DFT results

RbNaIrF6 (#149), neutral native Na interstitial (Na_i), 27-atom host supercell, chemical potentials taken from the elemental phases / GGA-PBEsol / E_form -2.85 eV
Ba2Pb2TaNb3O12 (#107) / r²SCAN / ρ 8.195 g/cc / average nearest-neighbor distance ⟨d_NN⟩ 2.192 angstrom / cell parameter a 5.765 angstrom / cell parameter along the c axis 16.35 angstrom / mean interatomic distance between tantalum and its 6 nearest neighbouring atoms 2.019 angstrom / mean interatomic distance between niobium and its 6 nearest neighbouring atoms 2.047 angstrom
Ag2TlAlS4 (#82) / OFR2 (remark: doubtful) / harmonic mean of the directional hole effective masses 0.494 m_0
TiNbGe (P4/nmm), (100) surface, 10.8 Å film / vdW-DF3-opt2 / electronic DOS in a window of about ±0.2 eV centered on the Fermi energy 0.866 states/eV per atom
B5As3Sb2 (C2), Te substituting for Sb, 1 in 6 / GGA-PBEsol / theoretical largest gap near E_F 0.817 eV / theoretical gap between the highest occupied and lowest unoccupied levels 0.000 eV
PbZnSeTe, Tl dopant on a Pb site (Tl_Pb) in a sheet, on 1 of 9 sublattice sites / r2SCAN+rVV10 (remark: doubtful: it includes the strain energy of another functional's geometry) / substitution energy E_sub 0.76 eV
CoPt2Ni3 (P-3m1), (10-10) surface, 6.8 Å film / HSE / theoretical band-gap energy 0.00 eV
half-Heusler TiRhSb / LDA / electron effective mass 0.62 m_0
GeSi2O6(001) surface (#15), 9.0 Å slab / HISS (remark: doubtful: it includes the strain energy of another functional's geometry) / E_surf 2.10 J/m²
LaPtPdIn(11-20) surface (#187), 6.9 Å slab / HSE (remark: doubtful: it includes the strain energy of another functional's geometry) / E_surf 1.10 J/m²
Cd2Zn2Hg2S5Te (#1) / r²SCAN / volume per atom 24.9 Å^3/atom
TaIr8(110) surface (#139), 11.6 Å slab / MS-PBEl / work function 5.23 eV